With r2SCAN meta-GGA, we obtain for Ar trapped at a vacancy of Si in IrSi in Pnma (Ar next to 6 Ir and 2 Si) (remark: not checked against measurements; the small cell strains the interstitial, raising its energy) an interstitial Ar–vacancy binding energy without zero-point correction (positive = attractive) of 3.31 eV and an E_bind(Ar_i–vacancy) incl. ZPE (attraction positive) of 3.31 eV.

With r2SCAN meta-GGA, we obtain for Ar bound to the Si vacancy in TiSi2 in Fddd, No. 70 (Ar next to 5 Ti and 9 Si) (remark: not checked against measurements; the small cell strains the interstitial, raising its energy) an interstitial Ar–vacancy binding energy without zero-point correction (positive = attractive) of 4.59 eV and an E_bind(Ar_i–vacancy) incl. ZPE (attraction positive) of 4.59 eV.

With r2SCAN meta-GGA, we obtain for Ar bound to the Ti vacancy in TiAlN2 in I41/amd, No. 141 (Ar next to 6 N and 7 Ti and 5 Al, one Al atom moved from its own site to a site of Ti) (remark: not checked against measurements; the small cell strains the interstitial, raising its energy; the lone vacancy reconstructs, with one Al atom moved from its own site to a site of Ti) an interstitial Ar–vacancy binding energy without zero-point correction (positive = attractive) of 5.44 eV and an E_bind(Ar_i–vacancy) incl. ZPE (attraction positive) of 5.44 eV.